DFT results

Ta3Tl (P4/mmm) was studied in RPA@r2SCAN, where its heat of formation equals 0.18 eV per atom.